Q: What does r2SCAN give for the 11 O atoms (those within 4 Å of the defect) at an O vacancy (charge +2; the missing O was bonded to 3 In and 1 Zn; nearest metals In at 2.1 Å, Zn at 2.2 Å, In at 2.4 Å, In at 2.9 Å and Ga at 3.0 Å) in amorphous-phase InGaZnO4 (remark: not checked against measurements; a learned potential made the glass; without the cell's charged background, about 0.2 eV higher per unit of positive charge)?
A: The average initial-state O 1s BE shift vs. the same atoms in the defect-free cell is 0.20 eV.